Simulation summary

crystal  space group  case  method  work function [eV]
Hf5BN4  I4/m, No. 87  (001) slab  DFT-r2SCAN  2.60
Lu5Ga3  P63/mcm  (10-12) surface  DFT-r2SCAN  3.70
EuRuSi2  P2_1/m, No. 11  (10-1) slab  DFT-r2SCAN  2.76
rocksalt ScBi  Fm-3m, No. 225  (100) slab  r2SCAN+rVV10  4.18
Fe8Co2Ga  C2/m  (201) surface  DFT-r2SCAN  4.11
PrRh2Ge2  I4/mmm, No. 139  (105) slab  DFT-r2SCAN  3.81
Fe3Al  Fm-3m, No. 225  (210) slab  DFT-r2SCAN  4.31
UNiAs2  P4/nmm, No. 129  (001) slab  DFT-r2SCAN  4.95
Lu5Ge3  P6_3/mcm, No. 193  (10-12) slab  DFT-r2SCAN  3.64
TiMo3  Immm, No. 71  (103) slab  DFT-r2SCAN  3.81
Nb2Mo  I4/mmm, No. 139  (102) slab  DFT-r2SCAN  4.17
Co6GaSn  P4/mmm, No. 123  (112) slab  DFT-r2SCAN  4.78
YAl2Si2  P-3m1, No. 164  (10-12) slab  DFT-r2SCAN  4.27
Nb2V  I4/mmm, No. 139  (110) slab  DFT-r2SCAN  4.51
Y2Ga7  C2/m, No. 12  (10-1) slab  DFT-r2SCAN  4.44
YTaN2  Pnma  (111) surface  DFT-r2SCAN  3.16
TiIrGe  Pnma, No. 62  (101) slab  DFT-r2SCAN  4.25
Fe2MnSi  Fm-3m, No. 225  (110) slab  DFT-r2SCAN  4.71
CaCu6Ge2  P4/mmm, No. 123  (102) slab  DFT-r2SCAN  4.19
TiCuGeAs  P4/nmm  (110) surface  DFT-r2SCAN  4.47
WFeB  Pnma  (112) surface  DFT-r2SCAN  4.72